A Zn atom (bonded to 5 O; to 4 O without the defect; 3.69 Å from the defect) at an O vacancy holding one H (charge -1; as H on metal; the missing O was bonded to 1 In, 1 Ga and 1 Zn; nearest metals Zn at 1.8 Å, In at 2.3 Å, Ga at 2.8 Å, Zn at 3.2 Å and Ga at 3.5 Å) in a-In–Ga–Zn–O with cation ratio In:Ga:Zn = 1:3:2 was studied in r2SCAN (remark: such values missed their lab check; a learned potential made the glass; metals trap two of the electrons, and in HSE06 such forms are almost never as stable as charge +1; includes a lasting rearrangement of the glass), where its quadrupole coupling C_Q of ⁶⁷Zn equals 15.1 MHz and its field-gradient asymmetry η equals 0.10.

Within HSE06 on r²SCAN geometries, a Zn atom (bonded to 4 O; 3.40 Å from the defect) at an O vacancy holding two H (charge 0; as two H on metals; the missing O was bonded to 2 In and 1 Zn; nearest metals In at 2.1 Å, In at 2.5 Å, Zn at 2.5 Å, Zn at 2.6 Å and Zn at 3.7 Å) in low-density a-InGaZnO₄ model with ρ = 4.75 g·cm⁻³ (remark: such values missed their lab check; a learned potential made the glass) is found to have a quadrupole coupling C_Q of ⁶⁷Zn of 14.8 MHz.

Within LAK on r²SCAN geometries, a Zn atom (bonded to 4 O at 1.89 to 2.03 Å) (the higher in coupling of 2 such) in a-In–Ga–Zn–O with cation ratio In:Ga:Zn = 1:3:6 (defect-free, quenched sample 3) (remark: such values missed their lab check; a learned potential made the glass) is found to have a quadrupole coupling C_Q of ⁶⁷Zn of -19.6 MHz.

Within LAK on r²SCAN geometries, a Zn atom (bonded to 4 O; 3.38 Å from the defect) at an O vacancy holding one H (charge -1; as H on metal; the missing O was bonded to 2 Ga and 1 Zn; nearest metals Ga at 1.7 Å, Zn at 1.8 Å, Ga at 2.5 Å, Zn at 3.1 Å and Zn at 3.3 Å) in amorphous gallium-zinc oxide (1:5 Ga:Zn) (remark: such values missed their lab check; a learned potential made the glass; metals trap two of the electrons, and in HSE06 such forms are almost never as stable as charge +1) is found to have a quadrupole coupling C_Q of ⁶⁷Zn of -25.0 MHz.

A Zn atom (bonded to 4 O; 3.08 Å from the defect) at interstitial H (charge -1; as H on metal; nearest metals In at 1.8 Å, Zn at 2.3 Å, Zn at 2.7 Å, Zn at 2.9 Å and Zn at 3.0 Å) in amorphous indium-zinc oxide (1:1 In:Zn) was studied in LAK on r²SCAN geometries (remark: such values missed their lab check; a learned potential made the glass; usually not the lowest form at this charge; includes a lasting rearrangement of the glass), where its quadrupole coupling C_Q of ⁶⁷Zn equals -25.4 MHz.

Within r2SCAN, a Zn atom (bonded to 4 O; 3.50 Å from the defect) at an O vacancy holding one H (charge -1; as H on metal; the missing O was bonded to 1 In and 2 Zn; nearest metals Zn at 1.9 Å, Zn at 1.9 Å, In at 2.5 Å, Zn at 3.0 Å and Ga at 3.1 Å) in a-In–Ga–Zn–O with cation ratio In:Ga:Zn = 1:1:4 (remark: such values missed their lab check; a learned potential made the glass; metals trap two of the electrons, and in HSE06 such forms are almost never as stable as charge +1; includes a lasting rearrangement of the glass) is found to have a quadrupole coupling C_Q of ⁶⁷Zn of 23.4 MHz and a field-gradient asymmetry η of 0.36.

Within HSE06 on r²SCAN geometries, a Zn atom (bonded to 4 O at 1.93 to 2.00 Å) in a-In–Ga–Zn–O with cation ratio In:Ga:Zn = 1:2:1 (defect-free, quenched sample 4) (remark: such values missed their lab check; a learned potential made the glass) is found to have a quadrupole coupling C_Q of ⁶⁷Zn of 28.1 MHz.

Within r2SCAN, a Zn atom (bonded to 4 O; 3.68 Å from the defect) at an O vacancy (charge +2; the missing O was bonded to 1 In and 2 Ga; nearest metals Ga at 2.2 Å, In at 2.3 Å, Ga at 2.4 Å, Ga at 3.4 Å and Zn at 3.5 Å) in a-In–Ga–Zn–O with cation ratio In:Ga:Zn = 2:3:1 (remark: such values missed their lab check; a learned potential made the glass) is found to have a quadrupole coupling C_Q of ⁶⁷Zn of -23.0 MHz and a field-gradient asymmetry η of 0.62.

A Zn atom (bonded to 4 O; 3.53 Å from the defect) at an O vacancy holding one H (charge -1; as H on metal; the missing O was bonded to 2 In and 2 Zn; nearest metals Zn at 1.6 Å, In at 1.9 Å, Zn at 2.3 Å, In at 2.8 Å and Zn at 3.5 Å) in a-In–Ga–Zn–O with cation ratio In:Ga:Zn = 1:1:2 was studied in LAK on r²SCAN geometries (remark: such values missed their lab check; a learned potential made the glass; metals trap two of the electrons, and in HSE06 such forms are almost never as stable as charge +1), where its quadrupole coupling C_Q of ⁶⁷Zn equals 27.5 MHz.

Within r2SCAN, a Zn atom (bonded to 4 O; 3.67 Å from the defect) at an O vacancy holding two H (charge 0; as two H on metals; the missing O was bonded to 1 In, 1 Ga and 1 Zn; nearest metals Zn at 1.5 Å, Ga at 2.0 Å, In at 2.2 Å, Ga at 2.8 Å and Zn at 3.7 Å) in a-In–Ga–Zn–O with cation ratio In:Ga:Zn = 2:1:1 (remark: such values missed their lab check; a learned potential made the glass) is found to have a quadrupole coupling C_Q of ⁶⁷Zn of 25.4 MHz and a field-gradient asymmetry η of 0.67.

A Zn atom (bonded to 5 O; 2.44 Å from the defect) at interstitial H (charge +1; as a hydroxyl; nearest metals Zn at 2.4 Å, Zn at 2.4 Å, Zn at 2.4 Å, In at 2.5 Å and In at 2.7 Å) in amorphous indium-zinc oxide (1:3 In:Zn) was studied in LAK on r²SCAN geometries (remark: such values missed their lab check; a learned potential made the glass), where its quadrupole coupling C_Q of ⁶⁷Zn equals 12.0 MHz.

A Zn atom (bonded to 5 O at 1.95 to 2.19 Å) in a-In–Ga–Zn–O with cation ratio In:Ga:Zn = 4:2:3 (defect-free, quenched sample 1) was studied in LAK on r²SCAN geometries (remark: such values missed their lab check; a learned potential made the glass), where its quadrupole coupling C_Q of ⁶⁷Zn equals -13.0 MHz.

A Zn atom (bonded to 4 O; 3.68 Å from the defect) at an O vacancy (charge +2; the missing O was bonded to 4 In; nearest metals In at 1.8 Å, In at 2.2 Å, In at 2.2 Å, In at 2.8 Å and In at 3.6 Å) in a-In–Ga–Zn–O with cation ratio In:Ga:Zn = 5:1:6 was studied in LAK on r²SCAN geometries (remark: such values missed their lab check; a learned potential made the glass; includes a lasting rearrangement of the glass), where its quadrupole coupling C_Q of ⁶⁷Zn equals 22.4 MHz.

A Zn atom (bonded to 4 O; 3.59 Å from the defect) at an O vacancy holding one H (charge -1; as H on metal; the missing O was bonded to 2 Ga and 1 Zn; nearest metals Zn at 1.6 Å, Ga at 1.8 Å, Zn at 3.0 Å, Ga at 3.2 Å and Zn at 3.3 Å) in amorphous Ga-Zn oxide (Ga:Zn = 1:2) was studied in r2SCAN (remark: such values missed their lab check; a learned potential made the glass; metals trap two of the electrons, and in HSE06 such forms are almost never as stable as charge +1; the sign means little, as η is near 1), where its quadrupole coupling C_Q of ⁶⁷Zn equals 18.8 MHz and its field-gradient asymmetry η equals 0.93.

A Zn atom (bonded to 5 O; 2.54 Å from the defect) at interstitial H (charge -1; as a hydroxyl; nearest metals Zn at 2.4 Å, Zn at 2.5 Å, Zn at 2.5 Å, Zn at 2.5 Å and Zn at 2.6 Å) in amorphous In-Zn oxide (In:Zn = 1:5) was studied in r2SCAN (remark: such values missed their lab check; a learned potential made the glass; it may ionize in a larger cell; metals trap two of the electrons, and in HSE06 such forms are almost never as stable as charge +1), where its quadrupole coupling C_Q of ⁶⁷Zn equals 24.9 MHz and its field-gradient asymmetry η equals 0.79.

A Zn atom (bonded to 3 O; to 4 O without the defect; 2.54 Å from the defect) at interstitial H (charge -1; as a hydroxyl; nearest metals Ga at 2.4 Å, Zn at 2.5 Å, Zn at 2.5 Å, Ga at 2.8 Å and In at 3.0 Å) in a-In–Ga–Zn–O with cation ratio In:Ga:Zn = 1:4:1 was studied in r2SCAN (remark: such values missed their lab check; a learned potential made the glass; it may ionize in a larger cell; metals trap two of the electrons, and in HSE06 such forms are almost never as stable as charge +1), where its quadrupole coupling C_Q of ⁶⁷Zn equals 14.2 MHz and its field-gradient asymmetry η equals 0.53.